Calculated properties

[B3LYP] Ge4Si3C3 (Cm, #8), V_Ge^{0} (next to 1 C), 30 atoms/cell (remark: doubtful): calculated largest gap near EF = 0.218 eV, calculated gap between the highest occupied and lowest unoccupied levels = 0.000 eV, total magnetic moment per cell = 0.250 μ_B, maximum spin magnetic moment on a single atom = 0.118 μ_B